First-principles data

Q: What does MACE-MPA-0 (machine-learned potential) give for the titanium nitride Ti4N3 in Cmmm (remark: without LO-TO splitting)?
A: The highest optical phonon frequency at Γ is 598 cm^-1.

Task: estimate the DFT (r2SCAN) result for TiNbMoCu in F-43m (-1% biaxial strain in the (001) plane) (remark: without LO-TO splitting).
Answer: highest optical phonon frequency at Γ 240 cm^-1

Task: estimate the HSEsol result for Mg3Rh2Cu in Cmmm (remark: without LO-TO splitting).
Answer: highest optical phonon frequency at Γ 343 cm^-1

Q: What does DFT (PBEsol) give for FeAl in Imma (+1% biaxial strain in the (001) plane) (remark: without LO-TO splitting)?
A: The highest optical phonon frequency at Γ is 383 cm^-1.

Q: What does DFT (PBEsol) give for the sodium lithium magnesium iodide NaLiMg2I6 in Cm (remark: without LO-TO splitting)?
A: The highest optical phonon frequency at Γ is 285 cm^-1.

Q: What does DFT (PBEsol) give for the Li-Hf-Ir-Sn compound LiHfIrSn in F-43m (remark: without LO-TO splitting)?
A: The highest optical phonon frequency at Γ is 386 cm^-1.

Task: estimate the DFT (r2SCAN) result for the Mg-Zn-Ga compound MgZnGa6 in P4/mmm (remark: without LO-TO splitting).
Answer: highest optical phonon frequency at Γ 236 cm^-1

Q: What does DFT (r2SCAN) give for the cesium lithium zinc telluride CsLiZnTe2 in P3m1 (remark: without LO-TO splitting)?
A: The highest optical phonon frequency at Γ is 323 cm^-1.

Q: What does DFT (PBEsol) give for IInO6Ra in P312 (remark: without LO-TO splitting)?
A: The highest optical phonon frequency at Γ is 669 cm^-1.

Task: estimate the SOGGA result for the Hf-Cu compound HfCu in P4/nmm (remark: without LO-TO splitting).
Answer: highest optical phonon frequency at Γ 186 cm^-1

Q: What does WC give for AgLaOS in Cmme (remark: without LO-TO splitting)?
A: The highest optical phonon frequency at Γ is 470 cm^-1.

Task: estimate the HSE06+D3(BJ) result for STe5Zn6 in Cm (ε_biax = +2% in the (001) plane) (remark: without LO-TO splitting).
Answer: highest optical phonon frequency at Γ 275 cm^-1